DFT results

Formula	System	Theory	Remark	d<sub>TS</sub>(Zr–N) of the bond cleaved in the reaction [Å]	Lower bound for the imaginary normal-mode frequency of the first-order saddle point [cm⁻¹]
clean copper (111) surface	reaction Zr(NMe2)4 → Zr(NMe2)3* + NMe2* (Zr(NMe2)4 = tetrakis(dimethylamido)zirconium), cell footprint 0.88 nm²	r2SCAN+rVV10	crowded by its periodic images	3.08	156
bare Mo(110)	reaction Zr(NMe2)4 → Zr(NMe2)3* + NMe2* (Zr(NMe2)4 = tetrakis(dimethylamido)zirconium), 1.12 nm² cell	r2SCAN+rVV10	-	2.97	40